First-principles data

Th2BeGa2Si3 in P63/mmc, no. 194 | DFT-r2SCAN | crystallographic density Dx 7.18 g/cm^3 | formation energy ΔEcp relative to the most competing phases 122 meV/atom | cohesive energy (E_coh) 4.83 eV per atom | N(EF) 0.28 per eV per atom
Ca2Y2O5 in R-3m, no. 166 | r2SCAN+rVV10 | crystallographic density Dx 4.54 g/cm^3 | formation energy ΔEcp relative to the most competing phases 54 meV/atom | cohesive energy (E_coh) 6.62 eV per atom
Ta3NbMn4Co8Sb8 in C2, no. 5 | DFT-r2SCAN | crystallographic density Dx 9.30 g/cm^3 | formation energy ΔEcp relative to the most competing phases -1 meV/atom | cohesive energy (E_coh) 4.50 eV per atom | N(EF) 0.35 per eV per atom
CuSbTe in P1, no. 1 | DFT-r2SCAN | crystallographic density Dx 6.35 g/cm^3 | cohesive energy (E_coh) 2.88 eV per atom | N(EF) 0.525 per eV per atom
KPb5ScO12 in Cm, no. 8 | r2SCAN+rVV10 | crystallographic density Dx 7.28 g/cm^3 | formation energy ΔEcp relative to the most competing phases 34 meV/atom | cohesive energy (E_coh) 4.35 eV per atom
Ti8C7 in Fm-3m, no. 225 | DFT-r2SCAN | crystallographic density Dx 4.80 g/cm^3 | formation energy ΔEcp relative to the most competing phases 38 meV/atom | cohesive energy (E_coh) 7.00 eV per atom | N(EF) 0.11 per eV per atom
CuV2O6 in Pbcn, no. 60 | DFT-r2SCAN | crystallographic density Dx 4.89 g/cm^3 | formation energy ΔEcp relative to the most competing phases 34 meV/atom | cohesive energy (E_coh) 5.45 eV per atom
V5Ge3 in I4/mcm | DFT-r2SCAN | crystallographic density Dx 7.08 g/cm^3 | formation energy ΔEcp relative to the most competing phases -34 meV/atom | cohesive energy (E_coh) 4.80 eV per atom | N(EF) 0.34 per eV per atom
IrCu2Zn in Cmcm | DFT-r2SCAN | crystallographic density Dx 12.66 g/cm^3 | formation energy ΔEcp relative to the most competing phases 56 meV/atom | cohesive energy (E_coh) 4.15 eV per atom | N(EF) 0.45 per eV per atom
Ag4V2O7 in C2/c, no. 15 | DFT-r2SCAN | crystallographic density Dx 5.84 g/cm^3 | formation energy ΔEcp relative to the most competing phases 29 meV/atom | cohesive energy (E_coh) 4.59 eV per atom
Sc3V2Si3 in P63/mcm | DFT-r2SCAN | crystallographic density Dx 4.00 g/cm^3 | formation energy ΔEcp relative to the most competing phases 25 meV/atom | cohesive energy (E_coh) 5.15 eV per atom | N(EF) 0.29 per eV per atom
AgGaP2S6 in P21 | r2SCAN+rVV10 | crystallographic density Dx 3.49 g/cm^3 | formation energy ΔEcp relative to the most competing phases 19 meV/atom | cohesive energy (E_coh) 3.57 eV per atom
HoPt8 in I4/mmm | DFT-r2SCAN | crystallographic density Dx 19.86 g/cm^3 | formation energy ΔEcp relative to the most competing phases 22 meV/atom | N(EF) 1.07 per eV per atom
MnPd15S16 in I-4, no. 82 | DFT-r2SCAN | crystallographic density Dx 6.41 g/cm^3 | formation energy ΔEcp relative to the most competing phases 21 meV/atom | cohesive energy (E_coh) 3.99 eV per atom
SeO2 in I4/m, no. 87 | r2SCAN+rVV10 | crystallographic density Dx 1.72 g/cm^3 | formation energy ΔEcp relative to the most competing phases 82 meV/atom | cohesive energy (E_coh) 3.47 eV per atom; vs experiment: SeO2 (selenolite, tetragonal, P42/mbc): density 4.161 g/cm³ (299 K, X-ray diffraction)
Hf32CuC28S8 in R3m, no. 160 | DFT-PBEsol | crystallographic density Dx 11.34 g/cm^3 | formation energy ΔEcp relative to the most competing phases 66 meV/atom | N(EF) 0.12 per eV per atom
Ti3Pt2C2 in R-3m | DFT-r2SCAN | crystallographic density Dx 10.48 g/cm^3 | formation energy ΔEcp relative to the most competing phases 92 meV/atom | cohesive energy (E_coh) 6.69 eV per atom | N(EF) 0.38 per eV per atom
Rb2ZnFe2Te4 in Ibam | r2SCAN+rVV10 | crystallographic density Dx 5.14 g/cm^3 | cohesive energy (E_coh) 3.21 eV per atom
CuPF6 in R-3, no. 148 | r2SCAN+rVV10 | crystallographic density Dx 3.89 g/cm^3 | formation energy ΔEcp relative to the most competing phases 78 meV/atom | cohesive energy (E_coh) 4.01 eV per atom
NiHf3S6 in C2/m, no. 12 | DFT-r2SCAN | crystallographic density Dx 6.09 g/cm^3 | formation energy ΔEcp relative to the most competing phases 45 meV/atom | cohesive energy (E_coh) 5.73 eV per atom
ZnSc4Ga2SnS12 in P21, no. 4 | DFT-r2SCAN | crystallographic density Dx 3.12 g/cm^3 | formation energy ΔEcp relative to the most competing phases 47 meV/atom | cohesive energy (E_coh) 4.54 eV per atom
CsTa7Mo2N10 in P-6m2, no. 187 | r2SCAN+rVV10 | crystallographic density Dx 12.72 g/cm^3 | formation energy ΔEcp relative to the most competing phases 133 meV/atom | cohesive energy (E_coh) 7.04 eV per atom | N(EF) 0.06 per eV per atom
CaCeY7Mn7O24 in P1 | r2SCANh | crystallographic density Dx 5.66 g/cm^3 | formation energy ΔEcp relative to the most competing phases 45 meV/atom
CsB3H in I4/mmm, no. 139 | r2SCAN+rVV10 | crystallographic density Dx 3.75 g/cm^3 | formation energy ΔEcp relative to the most competing phases -118 meV/atom | cohesive energy (E_coh) 4.70 eV per atom